DFT results

Within HISS, the (100) face of Ti₄N₃ (space group I4/mmm) (thickness t = 4.2 Å) is found to have a calculated bandgap of 0.0 eV.
Within AK13, a neutral silicon vacancy defect (site 2 of 2) in SnSi₆C₇ (space group R3) (calculated in a cell of 28 atoms) is found to have a net spin magnetization integrated over the cell of 2 μB and a highest spin moment of any atom of 0.431 μB.
Within r²SCAN, a neutral K interstitial in KAgRuF6 (space group P312) (27-atom cell) is found to have a greatest distance moved by any host atom of 0.744 Å.
A neutral cobalt vacancy defect in CoNi₃Ge₄ (space group Pm) (pure-element reservoirs, 32-atom supercell) was studied in r²SCAN, where its formation energy equals 0.9 eV.
Ca₄Au₅In (space group P4/mmm) was studied in PBEsol, where its electronic DOS in a window of about ±0.4 eV centered on the Fermi energy equals 0.529 states/eV per atom.
A neutral Ti vacancy in TiNi2Al (space group P63/mmc) (32-atom cell, from the pure elements) was studied in r2SCAN+rVV10, where its formation energy equals 4.4 eV.
Within PBEsol, BaPtP₂ (space group P2/m) is found to have an electronic DOS in a window of about ±0.4 eV centered on the Fermi energy of 0.132 states/eV per atom.
Within AM05, a neutral Hf interstitial in Hf2Ta2C3 (space group R3m) (28-atom cell, from the pure elements) (remark: doubtful: it includes the strain energy of another functional's geometry) is found to have a formation energy of 7.4 eV.